## Ba₂OTe in P4/nmm
r2SCAN+rVV10 results
bulk modulus: 41 GPa

## CuTi₃ in P4/mmm
DFT (r2SCAN) results
bulk modulus: 126 GPa